Compound & System & Functional & Remark & Result \\
\hline
extra O atom at an interstitial site near the amorphous HfO2/amorphous In3GaZn2O8 interface & 0.8 Å deep in a-HfO2 from interface 2, coordination 3 Hf + 1 Zn (q = 0), 3 Hf + 1 Zn (q = -2) & TASK & one site in one model; the same calculation in HSE06 missed its lab check & trap energy ET − EV for the 0/-2 transition, with respect to the a-In3GaZn2O8 valence band 0.95 eV \\
extra O atom at an interstitial site near the amorphous Al2O3/amorphous In3GaZn2O8 interface & site 2.2 Å deep on the a-Al2O3 side of interface 1, coordination 1 Al + 1 In + 1 O for q = +2, 2 Al + 1 In for q = -2 & TASK & one site in one model; one charge is only metastable; the same calculation in HSE06 missed its lab check & trap energy ET − EV for the +2/+1 transition, with respect to the a-In3GaZn2O8 valence band -1.44 eV \\